Crystal  Symmetry  Case  Theory  Remark  Result
clean (110) surface of RuAl  -  O atom (bonded to N, and to Ru of the surface) of intact adsorbed Co(CO)3(NO), adsorption density 1.00 nm⁻²  r²SCAN on r²SCAN+rVV10 geometries  at best metastable, as a reacted form is lower  Bader charge of O (ground state) -0.51 e; Bader charge of O (with the core hole, counting its charge) -0.43 e; adsorbate's gain of Bader electrons with the core hole (which overstates the charge transfer) 0.89
gaseous HfCl3(OH)⁺  -  doublet, cation of: trichloro(hydroxo)hafnium  ωB97X-D3(BJ)  -  zero-point energy 0.449 eV; lowest harmonic wavenumber 60 cm-1; highest harmonic wavenumber 3906 cm-1
gas-phase dissociative ionization e⁻ + ZrMeF3 → ZrF3 + CH3⁺ + 2 e⁻  -  -  r²SCAN-D4//ωB97X-D3(BJ)  not checked against measurements  thermochemical threshold energy at 0 K 13.12 eV
Ca/Ge co-substituted wurtzite GaN with cation-site fractions of 8.33% Ca and 8.33% Ge  -  cell and ions relaxed to zero stress, single Ga$_{40}$Ca$_4$Ge$_4$N$_{48}$ SQS cell  PBEsol  not checked against measurements  lattice constant a 3.224 Å; lattice constant c 5.241 Å
diamond cubic Si  Fd-3m  C on Si's site next to a vacancy of Si, charge -1, spin 1/2, about Cs symmetry, nucleus: Si with 4 Si at 2.36 Å, 3.8 Å from the atom with the most spin  r²SCAN on HSE06 geometries  -  net spin on the atom (in its Voronoi cell) 0.036 electrons
single Ga atom on S-deficient freestanding monolayer 1T-HfS$_2$, one S atom removed from the top surface  -  -  RPBE on r²SCAN+rVV10 geometries  not checked against measurements  barrier to pass through the sheet from where it lands (from above) 2.67 eV; barrier to pass through the sheet from where it lands (from below) 2.43 eV
otherwise H-covered Si(001)-2×1, with one Ge atom in the nearest like top site that isn't bonded to the site  -  reaction SiHCl3(g) → SiHCl2* + Cl* (dissociative adsorption) at the two atoms of one dimer (bare Si and bare Si), 2.36 nm² cell  transition-state theory on HSE06-D3(BJ)//r²SCAN+rVV10 with a ωB97M-V cluster correction  r2SCAN+rVV10 missed its lab check on barriers  log10 of the rate of crossing the barrier in s⁻¹ (from the gas at 1 Torr, per free site, 400 °C) 2.7; log10 of the rate of crossing the barrier in s⁻¹ (from the gas at 1 Torr, per free site, 600 °C) 2.4; log10 of the rate of crossing the barrier in s⁻¹ (from the gas at 1 Torr, per free site, 800 °C) 2.3; log10 of the rate of crossing the barrier in s⁻¹ (from the gas at 1 Torr, per free site, 1000 °C) 2.2; log10 of the rate constant of crossing the barrier in s⁻¹ (from the adsorbed state, 400 °C) 10.3; log10 of the rate constant of crossing the barrier in s⁻¹ (from the adsorbed state, 600 °C) 10.6
CH3N(CH3)CHO adsorbed on Cu(111)  -  -  rev-vdW-DF2  -  shortest bond from adsorbate O to surface Cu 2.13 Å; longest C-N bond length within the adsorbate 1.46 Å; C-O bond length within the adsorbate 1.25 Å
reaction W((CH3)3CN)2(N(CH3)2)2* + H* → W((CH3)3CN)2(N(CH3)2)* + HN(CH3)2* on W(110)  -  -  harmonic transition-state theory on rev-vdW-DF2  this method missed its lab check on barriers  log10 of the forward rate constant in s⁻¹ (200 °C, per site at unit coverages) -1.6; log10 of the forward rate constant in s⁻¹ (300 °C, per site at unit coverages) 1.2; log10 of the forward rate constant in s⁻¹ (400 °C, per site at unit coverages) 3.2; log10 of the backward rate constant in s⁻¹ (300 °C, per site at unit coverages) -1.1
dissociative electron attachment to gas-phase SnCl$_3$(OCH$_2$CF$_3$) yielding Cl⁻ and SnCl$_2$(OCH$_2$CF$_3$)  -  -  r²SCAN-D4//ωB97X-D3(BJ)  not checked against measurements  thermochemical threshold energy at 0 K -0.14 eV
NH$_2$ elimination from gaseous Ir(NH$_2$)$_3$⁺ yielding Ir(NH$_2$)$_2$⁺  -  -  ωB97M-V//ωB97X-D3(BJ)  not checked against measurements; a ground state's spin is unsure  dissociation energy at 0 K 3.69 eV
Ru-containing Σ = 17 (530)[001] symmetrical tilt boundary in BCC Mo  -  solute coverage of 1.15 nm⁻²  PBEsol  the same calculation in r2SCAN missed its lab check  segregation energy from its most stable site in bulk Mo (negative if bound) (most stable site) -1.03 eV
Be/Sn co-substituted wurtzite GaN with cation-site fractions of 25% Be and 25% Sn  -  cell and ions relaxed to zero stress, single Ga$_{24}$Be$_{12}$Sn$_{12}$N$_{48}$ SQS cell  r²SCAN+rVV10  not checked against measurements  lattice constant a 3.176 Å; lattice constant c 5.135 Å
initially bare Au(100), after adsorbing 3.0 Br per nm²  -  reaction HBr(g) → Br(surface) + 1/2 H2(g), 1.34 nm² cell  RPBE//r²SCAN+rVV10  r2SCAN+rVV10 missed its lab check  mean reaction energy (from zero up to this coverage) -0.29 eV
gas-phase ion-pair formation e⁻ + Si(OMe)3(OtBu) → Si(OMe)3⁺ + OtBu⁻ + e⁻  -  -  PBE0-D3(BJ)//ωB97X-D3(BJ)  not checked against measurements  thermochemical threshold energy at 0 K 9.64 eV
gas-phase reaction Hhfac → CF3C(OH)CHCO + CF3  -  Hhfac: hexafluoroacetylacetone (enol), hfac: hexafluoroacetylacetonate  optB88-vdW//PBE0-D3(BJ)  not checked against measurements  reaction enthalpy at 298 K 352.1 kJ/mol